Computed values

r2SCAN+SOC predicts that trigonal Mo2WTaC4 (P3m1) has a formation energy per atom of -0.24 eV atom⁻¹. DFT-PBEsol gives tetragonal ZnAg2GeTe4 (I-4) ([100], [001] shear strain component = +1.2%) (remark: without LO-TO splitting) an ω_max(Γ) of 212 cm-1. PET-MAD-S 1.6 (machine-learned potential) predicts that Ir5InAl4 (P4/mmm) has a lowest optical phonon frequency at Γ (imaginary shown as negative) of 52.19 cm-1. DFT (LDA) predicts that HfCuNiAl (F-43m) has a mean atomic volume of 13.6 Å³/atom. PBEsol+D3(BJ) gives BeCuGe2As4 (I-42m) a theoretical electronic band gap of 0.00 eV. DFT-HSE06 predicts that tetragonal GaHgS2 (I4/mcm) has a theoretical electronic band gap of 0.00 eV. DFT-r2SCAN gives rhombohedral WYN3 (R3c) (-3% strain along the [11-20] axis, no transverse cell relaxation) (remark: without LO-TO splitting) an ω_max(Γ) of 1018 cm-1. DFT-PBEsol predicts that Sc2MoAl3 (R-3m) has an electrical resistivity at 300 K of 43.1 μΩ cm. DFT (LDA) predicts that rhombohedral ScK2RbCl6 (R-3) (under uniaxial strain of +1.5% in the [11-20] direction) has a strain energy of 0.349 meV per atom and a stress along the uniaxial loading direction (positive for tension) of 0.263 GPa. MACE-MPA-0 (machine-learned potential) predicts that trigonal In2S (P-3m1) has a formation energy per atom of -0.30 eV atom⁻¹. r2SCANh predicts that monoclinic ordered CdS0.25Se0.75 (Pm) has a theoretical electronic band gap of 1.71 eV. DFT-PBEsol gives trigonal VTiHfN3 (P3m1) a theoretical electronic band gap of 0.00 eV. DFT-r2SCAN gives BaCaAg2AsP (C2/m) a formation energy per atom of -0.89 eV atom⁻¹. DFT-PBEsol gives tetragonal CuPt3 (I4/mmm) (remark: without LO-TO splitting) an ω_max(Γ) of 207 cm-1. DFT-HSE06 gives stannite-type CdCu2GeTe4 (+1.6% strain along the [001] axis, no transverse cell relaxation) a theoretical lowest direct bandgap of 0.690 eV, a strain energy of 1.488 meV per atom and a stress along the uniaxial loading direction (positive for tension) of 1.021 GPa. DFT-PBEsol predicts that orthorhombic K3FrBr4 (Cmmm) has a formation energy per atom of -1.82 eV atom⁻¹.